First-principles data

Crystal	Theory	Remark	Optical constant n at 1550 nm
glassy Te64Sb36	r2SCAN with HSE06's shift	a learned potential made the glass	4.744
glassy Si40Ge28Se19Te13	r2SCAN with HSE06's shift	a learned potential made the glass; this method missed its lab check	3.555